Computed values

r²SCAN with HSE06's shift run on a-SiC0.613 (mass density 2.280 g cm⁻³) (remark: a learned potential made the glass; this method failed a lab check: refractive index) finished: optical constant n at 633 nm = 3.152